Simulation summary

substitutional N on the O site plus added F near the a-SiO2/a-InGaZnO4 heterointerface (interface model 2), depth in a-InGaZnO4 = 3.5 Å, relative to interface 1 by HISS (remark: one site in one model; a metastable level in HSE06; includes a wider rearrangement of the stack; an unsure charge correction; the same calculation in HSE06 missed its lab check) -> E(+6/+5) − E_V, with E_V of amorphous InGaZnO4 1.94 eV